DFT results

gas-phase dissociation TiCl(NMe2)2⁻ → Ti(NMe2)2 + Cl⁻ by ωB97M-V//ωB97X-D3(BJ) (remark: not checked against measurements; a ground state's spin is unsure) → energy change on dissociation at 0 K 2.18 eV
N vacancy near the pseudomorphic Al0.25Ga0.75N/GaN(0001) interface, 6.0 Å into the Al0.25Ga0.75N from interface 1, the Ga face, (0001), of GaN against Al0.25Ga0.75N, at a site bonded to 1 Al + 3 Ga, Fermi level at the VBM of GaN, against N2 molecules by HISS (remark: one site in one model; not checked against measurements) → E_form(q = +3) -0.77 eV, E_form(q = +2) 0.39 eV, E_form(q = +1) 1.35 eV, E_form(q = 0) 5.12 eV, E_form(q = -1) 9.06 eV
Ta2N [P-3m1], randomly placed Mo atoms on Ta sites, 12.1 per 100 lattice sites, or 18% of the Ta sites by DFT-PBEsol (remark: a cell changed shape, which a film might not allow) → DOS at EF 0.46 states/(eV atom)
Si2ON2 [Cmc21], interstitial Ti, in the growth that favours it most, with chemical potentials relative to the elements of -1.62 eV for Ti by r2SCAN with HSE06 band edges (remark: a lower state may be missing; the guest may have taken a host atom's site; not checked against measurements) → ΔEf(q = -2) with the Fermi energy at the VBM 15.78 eV
two H on one O site, (2H)_O, in amorphous InGaZnO4 with a low density of 4.75 g/cm³, mean over sites, Fermi level at the conduction band minimum, against ½O2 and ½H2 by HSE06 (relaxed in HSE06) (remark: a learned potential made the glass; not checked against measurements) → E_form, charge state +2 3.29 eV, E_form, charge state 0 3.57 eV
NH/δ-Ni2Si(100), Ni-terminated surface (lattice constants c > a > b), 1.05 nm² cell by optB88-vdW//rev-vdW-DF2 (remark: not checked against measurements; the surface itself rearranges; lies above a mixture of thinner and denser layers in rev-vdW-DF2) → mean reaction energy per adsorbate for forming the adlayer from NH3(g) and H2(g), at 9.6 nm⁻² 0.32 eV
Al3Sc [Pm-3m], free-standing 0.71 nm thick (111) film, 3 atomic layers, with 3.5 H atoms/nm² adsorbed in an ordered layer on the top face, 300 K, current along [10-1] by RPBE on rescaled r2SCAN geometries (remark: not checked against measurements) → G_ball/W (ΔEF = -0.2 eV) 3.97 G₀/nm, G_ball/W (ΔEF = -0.1 eV) 3.50 G₀/nm, G_ball/W (ΔEF = +0.1 eV) 3.36 G₀/nm, G_ball/W (ΔEF = +0.2 eV) 4.23 G₀/nm
H/Si0.5Ge0.5(100)-(2×1) (two H per dimer, one on each atom), reaction Si-H* + SiHCl3 → Si-Cl* + SiH2Cl2, 1.22 nm² cell, gas at 10 Pa by transition-state theory on r2SCAN+rVV10 (remark: this method missed its lab check on sticking probabilities; one random arrangement of the alloy; with estimated vibrations) → base-10 logarithm of the per-site net rate in s⁻¹ at 150 °C, assuming no competing reactions -15.3, base-10 logarithm of the per-site net rate in s⁻¹ at 250 °C, assuming no competing reactions -12.3, base-10 logarithm of the per-site net rate in s⁻¹ at 350 °C, assuming no competing reactions -10.3, base-10 logarithm of the per-site net rate in s⁻¹ at 450 °C, assuming no competing reactions -8.8
amorphous SiN:H containing 20 at.% hydrogen (modeled as Si44N62H26), one Ne atom, at one cell's lowest site, centred 2.65 Å from the nearest atom of the undisturbed glass, closest contact Ne to H 2.65 Å by PBE0-D3(BJ) on r2SCAN+rVV10 geometries (remark: not checked against measurements; the glass is a bond-switching model) → incorporation energy E_inc (free-gas reference, negative means bound) -0.10 eV
free-standing HfO2 slab (parent phase: antipolar orthorhombic Pbca, orientation: (211), cation layers: 5), indexed on a 10.0 × 5.2 × 5.0 Å cell, with 8 H2O taken up on each face per 89 Å² cell by LDA on r2SCAN+rVV10 geometries (remark: the same calculation in r2SCAN+rVV10 missed its lab check) → surface formation energy (mean of both faces, relative to the crystal and free H2O at 0 K) -0.72 J m⁻², energy of adsorption on the initially bare film, per H2O (negative when energetically favoured) -1.583 eV
wurtzite aluminium nitride, phosphorus-on-nitrogen substitution, charge +3, spin 1/2, about C1 symmetry, nucleus: Al with 3 N at 1.83 to 1.86 Å and 1 P at 2.49 Å, 2.49 Å from the atom with the most spin by hybrid DFT (HSE06) (remark: a lower, rearranged state exists; the isotropic part lacks core polarization) → smallest-magnitude principal component of A(²⁷Al) -8.26 MHz, principal ²⁷Al hyperfine coupling of second-largest magnitude -8.71 MHz, largest-magnitude principal component of A(²⁷Al) 11.5 MHz
non-crystalline SiCN hydrogenated to 39 at.% H (cell formula Si36N22C28H54), reaction Si-CH3 + NH3 → Si-NH2 + CH4 of one molecule with one Si-CH3 bond, at one 1.87 Å bond picked for a low transition state, with the attacked Si bonded to 2 N and 2 C, and the leaving C to 3 H and 1 Si at angles of 109°, 110° and 114° to the bond by transition-state theory on r2SCAN+rVV10 (remark: not checked against measurements; the glass is a bond-switching model; no tunnelling or back reaction) → log10 of the attempt frequency in s⁻¹ at 900 °C, including the zero-point energy factor 12.2
adsorbed Al monomer on clean TaN(100) (cubic, distorted), unreacted with the surface by r2SCAN+rVV10 (remark: this method missed its lab check; the slab's magnetism may be an artefact; a soft, vacancy-free slab, unlike the real crystal) → binding energy relative to the free atom (positive = bound) 3.38 eV
5-layer stack of BN in Ab Bc Ab Ba Ac stacking, sites lettered from the bottom, anions in capitals by rev-vdW-DF2 (remark: not checked against measurements) → calculated bandgap 4.28 eV
Pt(111) with 3.7×10¹⁴ F/cm² on its terrace, etch step *PtF + *F → PtF2(g) (the Pt is an adatom, and takes F from the terrace), 1.07 nm² cell by rev-vdW-DF2//r2SCAN+rVV10 (remark: not checked against measurements; a higher saddle may lie on the way; its electronic state is in doubt; the open-shell product is less sure) → max_(i<j) (Ej − Ei) along the reaction path, including desorption 2.40 eV
substitutional carbon on the silicon site in the vicinity of the polar-face 4H-SiC/SiO2 interface, 1.4 Å into the 4H-SiC from interface 2, the C face, (000-1), of 4H-SiC against SiO2, at a site bonded to 4 C by hybrid DFT (HSE06) (remark: one site in one model; one charge is only metastable; this method missed its lab check) → 0/-1 CTL referenced to the VBM of amorphous SiO2 6.00 eV, (0/-1) charge transition level below the CBM of amorphous SiO2 1.47 eV